LDA predicts that PbSnSSe [P21/m] (remark: doubtful: it includes the strain energy of another functional's geometry) has a formation energy of -0.46 eV per atom.

SevenNet-0 (machine-learned potential) gives LuScO<sub>3</sub> [Pnma] a formation energy of -3.61 eV per atom.

r²SCAN predicts that ordered Sr₀.₅Ca₀.₅InAlSe₄ [P422] has a formation energy of -1.31 eV per atom.

SevenNet-l3i5 (machine-learned potential) gives ScCoFeGe2 [I-4m2] a formation energy of -0.51 eV per atom.

r²SCAN gives RbScTl<sub>2</sub>Cl<sub>6</sub> [R3] (remark: doubtful: it includes the strain energy of another functional's geometry) a formation energy of -1.90 eV per atom.

PBEsol gives MnFeB<sub>8</sub> [P2/m] a formation energy of -0.28 eV per atom.

MS-PBEl gives Cu<sub>2</sub>CoRhAl<sub>7</sub> [C2] (remark: doubtful: it includes the strain energy of another functional's geometry) a formation energy of -0.41 eV per atom.

HSE06 gives Ba2BiI [R-3m] (remark: doubtful: it includes the strain energy of another functional's geometry) a formation energy of -1.56 eV per atom.

PBEsol gives AuAg4In [P3m1] a formation energy of 0.01 eV per atom.

PBEsol gives Ga<sub>2</sub>AlPAs<sub>2</sub> [Imm2] a formation energy of -0.39 eV per atom.

SCAN+rVV10 gives MgP<sub>4</sub> [P2<sub>1</sub>/c] (remark: doubtful: it includes the strain energy of another functional's geometry) a formation energy of -0.40 eV per atom.

LDA predicts that W<sub>6</sub>Si<sub>3</sub>CN<sub>2</sub> [P2] (remark: doubtful: it includes the strain energy of another functional's geometry) has a formation energy of -0.20 eV per atom.

r2SCAN+D4 gives ordered Cd<sub>0.8</sub>Zn<sub>0.2</sub>Te [I-4] (remark: doubtful: it includes the strain energy of another functional's geometry) a formation energy of -0.54 eV per atom.

SevenNet-0 (machine-learned potential) gives Hf<sub>4</sub>Cu<sub>4</sub>Sn<sub>2</sub>Si<sub>2</sub>As<sub>3</sub>P [Fmm2] a formation energy of -0.46 eV per atom.

SevenNet-0 (machine-learned potential) gives ordered Li<sub>3</sub>As<sub>0.5</sub>Sb<sub>0.5</sub> [P-6m2] a formation energy of -0.64 eV per atom.

rev-vdW-DF2 predicts that CsBH<sub>4</sub> [F-43m] has a formation energy of -0.41 eV per atom. In experiments on CsBH4 (Fm-3m), the formation enthalpy is -264 kJ/mol (298 K).

revTPSS predicts that eulytine (Bi<sub>4</sub>Si<sub>3</sub>O<sub>12</sub>) (remark: doubtful: it includes the strain energy of another functional's geometry) has a formation energy of -2.04 eV per atom.

vdW-DF-cx predicts that Zr2NbBi [P4/mmm] (remark: doubtful: it includes the strain energy of another functional's geometry) has a formation energy of -0.24 eV per atom.

HSE06 predicts that SrLa4Se5 [I4/mmm] (remark: doubtful: it includes the strain energy of another functional's geometry) has a formation energy of -2.20 eV per atom.

PBEsol predicts that MgHgGePbP<sub>4</sub> [I-4] has a formation energy of -0.05 eV per atom.

PBEsol predicts that Co4CuAl5 [P4/mmm] has a formation energy of -0.54 eV per atom.

r²SCAN predicts that In<sub>3</sub>Ga<sub>2</sub>AlP<sub>4</sub>Sb<sub>2</sub> [Cm] has a formation energy of -0.30 eV per atom.

PET-OMat-S (machine-learned potential) predicts that Cs<sub>2</sub>TaCl<sub>6</sub> [P-3m1] has a formation energy of -1.85 eV per atom. As measured, Cs2TaCl6 (Fm-3m) has a formation enthalpy of -1711 kJ/mol, or -1.97 eV/atom (single crystal, 298 K).

PBEsol predicts that WAlO<sub>4</sub> [P2<sub>1</sub>/c] has a formation energy of -2.43 eV per atom.

OFR2 predicts that Ca<sub>2</sub>LaZn<sub>2</sub>Ga<sub>2</sub> [R-3m] (remark: doubtful: it includes the strain energy of another functional's geometry) has a formation energy of -0.45 eV per atom.

HSE06 predicts that Mn<sub>4</sub>Rh<sub>4</sub>Co<sub>3</sub>IrSi<sub>4</sub> [P-43m] (remark: doubtful: it includes the strain energy of another functional's geometry) has a formation energy of -0.74 eV per atom.

HSE06 predicts that a two-dimensional structure of Sn<sub>2</sub>Te<sub>2</sub>Se [R-3m] (layer number N = 1) (remark: doubtful: it includes the strain energy of another functional's geometry) has a formation energy of -0.24 eV per atom.

r2SCAN+D3(BJ)-ATM gives Mg<sub>2</sub>Hf<sub>2</sub>Pt<sub>3</sub> [R-3m] a formation energy of -0.95 eV per atom.

r²SCAN gives MnNi<sub>4</sub>Si<sub>6</sub> [I-42m] a formation energy of -0.23 eV per atom.

HSE06 predicts that Ti<sub>3</sub>CrCuTe<sub>8</sub> [R3m] has a formation energy of -0.69 eV per atom.

LDA gives Ba3Zr2PbO9 [P-3m1] (remark: doubtful: it includes the strain energy of another functional's geometry) a formation energy of -3.14 eV per atom.

r2SCAN+rVV10 gives Sc5Ru4Ga [P4/mmm] a formation energy of -0.64 eV per atom.